DFT results

Formula	Space group	Case	Functional	Remark	Result
hexagonal V2MoB6	#191	point defect Ti_V, 1-in-6 replacement	BLYP	-	electronic density of states near the Fermi level (within about 0.4 eV) 0.415 states/eV per atom
cubic Y3AlN	#221	-	GGA-PBEsol	-	electronic density of states near the Fermi level (within about 0.4 eV) 0.379 states/eV per atom
monoclinic Sc4NS	#12	-	r²SCAN+SOC	-	electronic density of states near the Fermi level (within about 0.4 eV) 0.624 states/eV per atom
orthorhombic AuAg2In2	#42	-	DFT-LDA	-	electronic density of states near the Fermi level (within about 0.4 eV) 0.301 states/eV per atom
triclinic ordered PdSnTe3.5Se0.5	#1	-	GGA-PBEsol	-	electronic density of states near the Fermi level (within about 0.4 eV) 0.458 states/eV per atom
L12 Ni3Ge	-	-	optPBE-vdW	doubtful: the average over energy may be far from the value at the Fermi level itself, and can even change the other way	electronic density of states near the Fermi level (within about 0.4 eV) 0.680 states/eV per atom
Nb6Mo5Pt	C2/m	neutral Mo-on-Nb antisite (next to 7 Mo, 6 Nb and 1 Pt), 24-atom cell	r²SCAN	-	electronic density of states near the Fermi level (within about 0.4 eV) 0.572 states/eV per atom
tetragonal Hf4NbC2N3	#107	point defect H_i⁰, 50 atoms/cell	GGA-PBEsol	-	electronic density of states near the Fermi level (within about 0.4 eV) 0.279 states/eV per atom
orthorhombic LaPtGe3	#42	-	WC	-	electronic density of states near the Fermi level (within about 0.4 eV) 0.286 states/eV per atom
trigonal CoAg	#164	point defect Fe_Co (3-fold site), with 25% iron	HSE	-	electronic density of states near the Fermi level (within about 0.4 eV) 0.338 states/eV per atom; spin polarization near E_F -29.85 %; total magnetization of the cell 9.289 μ_B; largest atomic spin magnetic moment 3.401 μ_B
orthorhombic SrRh2B2	#70	point defect Ta_Sr, 1-in-8 replacement	v2-sregTM	-	electronic density of states near the Fermi level (within about 0.4 eV) 0.363 states/eV per atom
VCo2Si3	R3m	Ir substituting for Co (next to 5 Si and 3 V), 1 in 8	GGA-PBEsol	-	electronic density of states near the Fermi level (within about 0.4 eV) 0.517 states/eV per atom
NiAl2O4	I41/amd	Au substituting for Al, 1 in 8	r²SCAN-L	-	electronic density of states near the Fermi level (within about 0.4 eV) 0.204 states/eV per atom; spin polarization near E_F -64.48 %; total magnetization of the cell 8.002 μ_B; largest atomic spin magnetic moment 1.670 μ_B
tetragonal CoSn2	#140	point defect Sb_Sn, with 25% antimony	HSE	-	electronic density of states near the Fermi level (within about 0.4 eV) 0.361 states/eV per atom
tetragonal YSc2Pt9	#123	point defect Ta_Sc, 1-in-4 replacement	r²SCAN	-	electronic density of states near the Fermi level (within about 0.4 eV) 0.518 states/eV per atom
tetragonal Ti3Cu4In	#123	-	r²SCAN+D3(BJ)-ATM	-	electronic density of states near the Fermi level (within about 0.4 eV) 0.641 states/eV per atom; spin polarization near E_F 11.85 %; largest atomic spin magnetic moment 0.945 μ_B
monoclinic Au4Cu3Zn	#12	point defect Cd_Cu (next to 8 Au and 4 Zn), 1-in-12 replacement	BEEF-vdW	-	electronic density of states near the Fermi level (within about 0.4 eV) 0.296 states/eV per atom
hexagonal Zr6FeSn2	#189	point defect Sn_i⁰, 27 atoms/cell	r²SCAN	-	electronic density of states near the Fermi level (within about 0.4 eV) 0.806 states/eV per atom
cubic Cu3AsS4	#215	point defect Sn_S, 1-in-16 replacement	r²SCAN	-	electronic density of states near the Fermi level (within about 0.4 eV) 0.305 states/eV per atom
B19 TiPd	-	point defect Nb_Ti, 1-in-16 replacement	r²SCAN+SOC	-	electronic density of states near the Fermi level (within about 0.4 eV) 1.048 states/eV per atom
tetragonal ScTi2Ir9	#123	point defect Ti_Sc⁰, 48 atoms/cell	HSEsol	-	electronic density of states near the Fermi level (within about 0.4 eV) 0.645 states/eV per atom
hexagonal AlB2	#191	-	r²SCAN+D4	-	electronic density of states near the Fermi level (within about 0.4 eV) 0.120 states/eV per atom
monoclinic Ti3Mo2C5	#12	-	r²SCAN	-	electronic density of states near the Fermi level (within about 0.4 eV) 0.362 states/eV per atom; G_Hill 212.8 GPa; aggregate Young's modulus Y (VRH) 517.3 GPa; Poisson's ratio from the Hill-averaged bulk and shear moduli 0.215; isotropic aggregate V_P 9.514 km/s; transverse wave speed c_T in a polycrystalline solid 5.729 km/s
triclinic InSnSe3	#2	point defect Se_In⁰, 30 atoms/cell	r²SCAN	-	electronic density of states near the Fermi level (within about 0.4 eV) 0.215 states/eV per atom